| crystal | space group | case | functional | remark | result |
|---|---|---|---|---|---|
| polar orthorhombic (Pca21) Hf0.5Zr0.5O2 with Lu on 6.25% of the cation sites and Ta on 6.25% of the cation sites | - | stress-free, one quasi-random Hf14Zr14Lu2Ta2O64 cell, uniform polarization reversal with the polar and spacer layers swapping roles | r2SCAN+rVV10 | another path to the same state is lower | volume per cation site (at the transition state) 35.79 Å³; calculated band gap (at the transition state) 4.6 eV |
| the gas-phase ion-pair formation e⁻ + Zr(NEt2) → Zr⁻ + NEt2⁺ (rearranged) + e⁻ | - | - | r2SCAN-D4//ωB97X-D3(BJ) | not checked against measurements; a ground state's spin is unsure; an atom's spin-orbit lowering may be too small | thermochemical threshold energy at 0 K 7.95 eV |
| gas-phase ion-pair formation e⁻ + Mo(NMe2)2 → Mo(NMe2)⁺ + NMe2⁻ + e⁻ | - | - | PBE0-D3(BJ)//ωB97X-D3(BJ) | not checked against measurements | thermochemical threshold energy at 0 K 8.78 eV |
| RhCp(CO)2 adsorbed on Rh(211) | - | - | rev-vdW-DF2 | this method missed its lab check; a bond is so stretched that an adsorbate may be little more than its pieces | adsorption energy (negative if bound) -4.80 eV; formation energy (against Rh(s), CH4(g), H2O(g) and H2(g)) 5.36 eV |
| Ru | P63/mmc | Se on Ru's site at the coherent twin boundary on (10-11) | RPBE on r2SCAN geometries | not checked against measurements | segregation energy (on the tighter site in the fault plane, negative if bound) -0.789 eV |
| amorphous InGaZnO4 (cooled at 3 K/ps) | - | O atom (bonded to 2 In and 1 Zn; 2.95 Å from the defect) at an O vacancy holding two H (charge 0; as two H on metals; the missing O was bonded to 1 In, 1 Ga and 2 Zn; nearest metals Ga at 1.9 Å, Zn at 2.2 Å, In at 2.4 Å, Zn at 2.5 Å and Ga at 3.5 Å) | HSE06 on r2SCAN geometries | such values missed their lab check; a learned potential made the glass | quadrupole coupling C_Q of ¹⁷O 5.86 MHz |
| LiRhIn2 | Fm-3m | (111) top surface, current along [10-1], single crystal with fully diffuse surfaces | r2SCAN + a Boltzmann size-effect model | not checked against measurements; its bulk resistivity comes from a calculation that missed its lab check | thin-film resistivity at 295 K (5 nm thick) 18.5 μΩ cm; thin-film resistivity at 295 K (10 nm thick) 13.4 μΩ cm; thin-film resistivity at 295 K (20 nm thick) 10.8 μΩ cm |
| fluorinated m-HfO<sub>2</sub>(001), with 7.6 bridging F per nm², after adsorbing 1.9 HF per nm² | - | 1.05 nm² cell | r2SCAN+rVV10 | from a provisional projection; the starting surface has a lower form | mean H-O ICOHP (added H bonded to 1 O) -9.22 eV; mean H-O bond order ICOBI (added H bonded to 1 O) 0.74 |